Calculated properties

sandwich of non-crystalline HfO2 between TiN(001) slabs (oxygen content raised by 5.2 atoms per nm²), Hf atom (bonded to 7 O at 2.07 to 2.36 Å; 2.9 Å from the defect's centre; 2.7 Å into the amorphous HfO2 from the electrode's outer plane) at O on N's site (in the electrode's outer plane) in a stack by r2SCAN ΔSCF (remark: atoms' shifts narrowly missed their lab check; one small model of the interface; the stack has a lower, rebuilt form; the oxide's binding energies are probably too high) → Hf 4f binding energy relative to gas-phase HfF4 (solid referenced to the Fermi level, gas to the vacuum level) -8.49 eV